{"formula": "hafnium digermanide", "sg": "P6_222", "case": "(0001) facet, 11.6 Å slab", "xc": "HSEsol", "remark": "doubtful", "density of states within about 0.2 eV of the Fermi level [states/eV per atom]": 0.397}
{"formula": "Hf-Mn-Rh compound Hf2MnRh", "case": "slab model of the (110) surface, thickness ~9 Å, Ir replacing the outermost Mn atoms", "xc": "LDA", "density of states within about 0.2 eV of the Fermi level [states/eV per atom]": 0.529}
{"formula": "Pd-Cu-Ga compound PdCuGa", "case": "slab model of the (100) surface, thickness ~8 Å, Pt replacing the outermost Cu atoms", "xc": "vdW-DF3-opt2", "remark": "doubtful", "density of states within about 0.2 eV of the Fermi level [states/eV per atom]": 0.390}
{"formula": "erbium copper germanide ErCuGe", "sg": "P6_3mc", "xc": "rMS-RPBEl", "density of states within about 0.2 eV of the Fermi level [states/eV per atom]": 2.288, "spin polarisation near the Fermi level [%]": -92.62, "largest spin moment on one atom [μB]": 2.705}
{"formula": "Mg-Zr-Pd-Ag compound MgZrPdAg", "sg": "F-43m", "xc": "PBEsol", "density of states within about 0.2 eV of the Fermi level [states/eV per atom]": 0.773, "mean Fermi velocity [10⁵ m/s]": 4.016, "shear modulus (Hill average) [GPa]": 34.25, "Young's modulus (Hill average) [GPa]": 93.74, "elastic constant C11 [GPa]": 148.1, "elastic constant C12 [GPa]": 104.0}
{"formula": "titanium palladium phosphide TiPdP", "case": "slab model of the (001) surface, about 11 Å thick, orientation given in the ordered crystal's axes, with hafnium in place of the outermost titanium", "xc": "r2SCAN", "density of states within about 0.2 eV of the Fermi level [states/eV per atom]": 0.653}
{"formula": "HfZr2NbN4", "sg": "R-3m", "xc": "TM", "density of states within about 0.2 eV of the Fermi level [states/eV per atom]": 0.358}
{"formula": "niobium silicide NbSi", "sg": "P2_13", "case": "(001) facet, 7.5 Å slab", "xc": "PBEsol", "density of states within about 0.2 eV of the Fermi level [states/eV per atom]": 0.589}
{"formula": "Mg-Ti-Zn compound MgTiZn", "sg": "P4/nmm", "case": "(001) facet, 10.3 Å slab", "xc": "r2SCAN", "density of states within about 0.2 eV of the Fermi level [states/eV per atom]": 0.456}
{"formula": "NbCuSn", "sg": "Pnma", "case": "(010) surface, 3.9 Å film", "xc": "optB88-vdW", "density of states within about 0.2 eV of the Fermi level [states/eV per atom]": 0.674}
{"formula": "Ca-Mg-Cu compound CaMg3Cu3", "sg": "P6_3/m", "case": "(0001) facet, 4.2 Å slab", "xc": "SG4", "remark": "doubtful", "density of states within about 0.2 eV of the Fermi level [states/eV per atom]": 0.444}
{"formula": "iridium indium oxide IrIn2O6", "sg": "Pnnm", "case": "(100) facet, 10.0 Å slab", "xc": "PBEsol", "density of states within about 0.2 eV of the Fermi level [states/eV per atom]": 0.623}
{"formula": "niobium platinum silicide NbPtSi", "sg": "Pnma", "case": "(110) facet, 4.9 Å slab", "xc": "r2SCAN", "density of states within about 0.2 eV of the Fermi level [states/eV per atom]": 0.537}
{"formula": "niobium selenide Nb5Se2", "sg": "I4/mmm", "xc": "r2SCAN+D3(BJ)", "density of states within about 0.2 eV of the Fermi level [states/eV per atom]": 0.713}
{"formula": "Co2PdNi", "sg": "P-6m2", "case": "(11-20) surface, 6.4 Å film", "xc": "r2SCAN", "density of states within about 0.2 eV of the Fermi level [states/eV per atom]": 0.837, "spin polarisation near the Fermi level [%]": -60.73, "largest spin moment on one atom [μB]": 2.189}
{"formula": "palladium gold indium antimonide Pd6Au3In2Sb", "sg": "Immm", "case": "(001) facet, 12.9 Å slab", "xc": "EV93", "density of states within about 0.2 eV of the Fermi level [states/eV per atom]": 0.426}